DFT results

- CaMnO3 (R-3): r²SCAN+U magnetization M 0.00 μB/atom
- TiCuGa (F-43m): r²SCAN atomic volume 15.7 Å^3/atom
- TiW3 (R-3m): r²SCAN E_f -0.04 eV atom⁻¹
- GePbSeTe (Cm): HSE computed minimum vertical gap between the valence and conduction bands 1.05 eV